First-principles data

- orthorhombic CsCuZrS$_{3}$ (space group Cmcm), (130) slab: the study of adsorption in HSE06 (starting from r²SCAN+rVV10's structures) H adsorption energy (HSE06) 0.75 eV
- rhombohedral NiGeO$_{3}$ (space group R$\bar{3}$): HSE calculated direct band gap 4.95 eV, calculated energy gap including spin-orbit interaction 4.84 eV, calculated density 6.21 g/cm³, decomposition energy (negative if stable) 25 meV per atom
- orthorhombic MgAl$_{2}$GeN$_{4}$ (space group Pmn2$_{1}$): r²SCAN+rVV10 E$_{f}$ -1.23 eV atom⁻¹
- K2NiF4-type Ca$_{2}$SiO$_{4}$: HSE calculated band-gap energy 6.13 eV